CdSn3S3Te (R3m), lattice parameters set to CdZn3S3Te values by r2SCAN => DOS near E_F (about ±0.2 eV) 0.488 states/eV per atom
MgInSnAs (P4mm) by WC => DOS near E_F (about ±0.2 eV) 0.452 states/eV per atom
Hf6RhPb2 (P-62m), +2% [0001] uniaxial strain, lateral dimensions fixed by r2SCAN => DOS near E_F (about ±0.2 eV) 0.749 states/eV per atom, σ_uniaxial (tensile > 0) 2.892 GPa
NiCu5 (P2/m) by PBEsol+SOC => DOS near E_F (about ±0.2 eV) 0.425 states/eV per atom